First-principles data

- O-site Cl dopant in a-InGaZnO4 (3 K/ps quench), O site originally coordinated by Zn (1.98 Å) and three In (2.15, 2.17 and 2.19 Å): DD-PBE0 (remark: a learned potential made the glass; not checked against measurements; one site in one model) reaction energy of filling the O vacancy (negative if favourable) (from ½Cl2, charge 0 when empty and +1 when filled, Fermi level at the conduction band minimum) -1.56 eV, reaction energy of filling the O vacancy (negative if favourable) (from ½Cl2, charge +2 when empty and +1 when filled, Fermi level at the conduction band minimum) -1.74 eV